First-principles data

copper nickel palladium selenide CuNiPdSe₄ [Imma] by r2SCAN → magnon energy bandwidth 306 meV
Cd2P2O7 [P-1] by r2SCAN → compression modulus 71 GPa
BaCuIn₂Sn intermetallic [I4mm] by r2SCAN → absorptive part ε2 of the interband dielectric function averaged from 800 to 2500 nm 20
La2Ni4CuSn3 [P-4m2] by r2SCAN → avg. Bader vol. (La) 22.1 Å^3, avg. Bader vol. (Ni) 16.5 Å^3, avg. Bader vol. (Cu) 16.1 Å^3, avg. Bader vol. (Sn) 22.6 Å^3
YMn2GeN [Cmcm] by r2SCAN → principal component of the electric field gradient at the yttrium site 2.13 ×10²¹ V/m², (Vxx − Vyy)/Vzz at the Y site 0.60, principal component of the electric field gradient at the manganese site 4.32 ×10²¹ V/m², (Vxx − Vyy)/Vzz at the Mn site 0.78, absolute value of eQV_zz/h at the manganese nucleus 34.5 MHz, highest nuclear quadrupole resonance frequency of manganese 9.45 MHz
TaS2 [R-3m] by r²SCAN+rVV10 → ρλ along the worst axis 138 ×10⁻¹⁶ Ω m²
Ca2FeIrO6 [C2/m] by r²SCAN+U → theoretical insulating-spin bandgap 3.09 eV
copper silver antimonide Cu₄AgSb [F4̄3m] by r2SCAN → ε2 at 0.5 eV excluding the intraband (Drude) term 27, ε2 at 0.75 eV excluding the intraband (Drude) term 67, ε2 at 1 eV excluding the intraband (Drude) term 77, ε2 at 1.25 eV excluding the intraband (Drude) term 62, ε2 at 1.5 eV excluding the intraband (Drude) term 50, ε2 at 2 eV excluding the intraband (Drude) term 19